First-principles data

## monoclinic N6TaTiU2 (C2/m)
r2SCAN results
formation enthalpy: -1.52 eV per atom

## RbTaOF4 (C2)
r2SCAN+rVV10 results
formation enthalpy: -3.42 eV per atom

## CePtSi (P-6m2)
PBE results
formation enthalpy: -1.09 eV per atom

## Tl4TeO5 (P21)
r2SCAN+rVV10 results
formation enthalpy: -0.96 eV per atom

## hexagonal BCo4Lu (P6/mmm), non-spin-polarized
r2SCAN results
formation enthalpy: -0.10 eV per atom

## monoclinic tetraphosphorus octaoxide (P4O8) (C2/c)
r2SCAN+D4 results
formation enthalpy: -1.93 eV per atom

## hexagonal GaTiZr (P63/mmc)
r2SCAN results
formation enthalpy: -0.47 eV per atom

## monoclinic C3Cl4Se2 (P21/m)
r2SCAN+rVV10 results
formation enthalpy: -0.04 eV per atom

## tetragonal AuGd2Ge4Pt3 (P-4m2)
r2SCAN results
formation enthalpy: -0.84 eV per atom

## KCrCl2 (C2/m)
r2SCAN+rVV10 results
formation enthalpy: -1.40 eV per atom

## Zn2SiS4 (Pmn21)
r2SCANh results
formation enthalpy: -0.91 eV per atom

## monoclinic lithium metaantimonate (LiSbO3) (C2/c)
r2SCAN results
formation enthalpy: -1.84 eV per atom

## trigonal Al2B2Na2O7 (P312)
r2SCAN results
formation enthalpy: -2.77 eV per atom

## rhombohedral KMn3NiO8 (R-3m)
r2SCAN+U results
formation enthalpy: -1.74 eV per atom

## hexagonal NaTe (P63/mmc)
r2SCAN results
formation enthalpy: -0.84 eV per atom
experiment: NaTe (phase not stated): formation enthalpy = -41.4 kcal/mol (298 K)

## rhombohedral ordered KBr0.5Cl0.5 (R3m)
HSEsol results
formation enthalpy: -1.98 eV per atom

## hexagonal B2CeCo3 (P6/mmm)
PBE results
formation enthalpy: -0.49 eV per atom

## tetragonal BaHg2Sn2 (P4/nmm)
r2SCAN results
formation enthalpy: -0.44 eV per atom

## orthorhombic CuLaZn (Pnma)
PBE results
formation enthalpy: -0.29 eV per atom

## skutterudite iridium triphosphide
r2SCAN results
formation enthalpy: -0.75 eV per atom

## orthorhombic B4TcV3 (Pmm2)
r2SCAN results
formation enthalpy: -0.80 eV per atom

## monoclinic SSe2Zr (P21/m)
r2SCAN+rVV10 results
formation enthalpy: -1.33 eV per atom

## monoclinic Ba2BeLi2O14Si5 (P21)
r2SCAN results
formation enthalpy: -3.03 eV per atom

## orthorhombic C3Ta4W (Cmcm), non-spin-polarized
r2SCAN results
formation enthalpy: -0.51 eV per atom